{"formula": "tetragonal TaNiAu₂", "sg": "P4mm", "xc": "r2SCAN", "bulk modulus B0 [GPa]": 181}
{"formula": "trigonal Ba₃In₂SnBi₆", "sg": "P3̄m1", "xc": "r²SCAN+rVV10", "bulk modulus B0 [GPa]": 30}
{"formula": "orthorhombic NaV₂O₄", "sg": "Pmmn", "xc": "r²SCAN+U", "bulk modulus B0 [GPa]": 86}
{"formula": "tetragonal Ba₂Pt₃AgZn₄", "sg": "P4̄m2", "xc": "r2SCAN", "bulk modulus B0 [GPa]": 81}
{"formula": "Y3RhPd2In2Sn", "sg": "Amm2", "xc": "r2SCAN", "bulk modulus B0 [GPa]": 100}
{"formula": "tetragonal ordered Hf₀.₈Zr₀.₂C", "sg": "I4/m", "xc": "r2SCAN", "bulk modulus B0 [GPa]": 243}
{"formula": "Nb3Fe8Sn", "sg": "P3m1", "xc": "r2SCAN", "bulk modulus B0 [GPa]": 158}
{"formula": "tetragonal ordered TaW₀.₈Mo₀.₂", "sg": "P4/mmm", "xc": "r2SCAN", "bulk modulus B0 [GPa]": 253}